Calculated properties

We ran GGA-PBEsol on the point defect Mg_Sr (8-fold site) in strontium tungsten oxide (Sr₃WO₆) [P2₁/c] (8.33% Mg) (remark: doubtful: the cell isn't fully relaxed) and found that its computed widest gap near the Fermi level is 3.126 eV and its computed gap between filled and empty levels is 3.126 eV.
When the Y-Co-Ir-Pd compound Y₄CoIrPd [P2/m] is calculated with HISS, the density of states within about 0.4 eV of the Fermi level is 0.414 states/eV per atom and the energy of mixing from Y4Ir2Pd and Y4Co2Pd in the R-3m structure is 2.950 meV/atom.
We ran rev-vdW-DF2 on the (100) facet of ordered AlP₀.₈Sb₀.₂ [I4̄] (13.3 Å film) and found that its ionization potential is 5.1 eV.
When the point defect Ge_Si in O₃SiSr [Pm3̄m] (1 in 8) is calculated with r²SCAN, the substitution energy is 2.8 eV.
When zirconium gold gallium nitride (Zr₄AuGaN₂) [P6̄m2] is calculated with PET-OMAD-S (machine-learned potential), the lowest optical phonon at the zone centre (negative if imaginary) is 60.96 cm⁻¹.
When the point defect Ga_B in aluminum boride (AlB₂) [P6/mmm] (1 in 48) is calculated with OFR2, the substitution energy is 3.1 eV.
We ran r²SCAN on the point defect Pb_P in P₂S₆Zr [P4₂/m] (1 in 8) and found that its computed widest gap near the Fermi level is 0.810 eV and its computed gap between filled and empty levels is 0.782 eV.
When the (10-10) surface of Y6PdBi2 [P-62m] (14.5 Å film) is calculated with HSE12s, the work function is 2.9 eV.
When ordered Hf₀.₅Ti₀.₅VO₄ [Cmmm] is calculated with GGA-PBEsol (remark: without LO-TO splitting), the top optical phonon is 775 cm⁻¹.
We ran HSE06 on Rb substituting for Cs in CsBF4 [Pnma] (1 in 4) (remark: doubtful: it includes the strain energy of another functional's geometry) and found that its substitution energy is 0.1 eV.
We ran LDA on ordered Sc₀.₂₅In₀.₂₅Al₀.₅N [P3m1] and found that its computed widest gap near the Fermi level is 1.222 eV and its computed gap between filled and empty levels is 1.222 eV.
When the (100) facet of lanthanum nickel phosphide (La₂Ni₄P₃) [I4̄m2] (7.9 Å film) is calculated with GGA-PBEsol, the density of states within about 0.2 eV of the Fermi level is 0.675 states/eV per atom.